At the HSE06 hybrid DFT level, a (100) slab of tetragonal ZrMnPt$_2$ intermetallic [I4/mmm, no. 139] (10.0-Å-thick slab) shows a density of states within about 0.2 eV of the Fermi energy of 0.430 states/eV per atom, a near-E$_F$ spin polarization of -17.20 % and a largest single-site spin moment (m$_{max}$) of 4.706 μB.